First-principles data

| formula | system | theory | remark | stable charge state q for any E_F in the a-InGaZn4O7 gap [e] |
|---|---|---|---|---|
| interstitial H near the interface of amorphous Al2O3 on amorphous InGaZn4O7 | 1.7 Å into the amorphous InGaZn4O7 from interface 2, bonded to 1 O at charge +1, bonded to 2 Zn at charge -1 | TASK | one site in one model; shallow levels aren't counted; its depth differs with its charge | 1 |
| complex of one oxygen vacancy and 2 fluorine atoms near the a-HfO2/a-InGaZn4O7 interface | 0.6 Å into the amorphous InGaZn4O7 from interface 1 | HSE06 hybrid DFT | one site in one model; shallow levels aren't counted | 0.00 |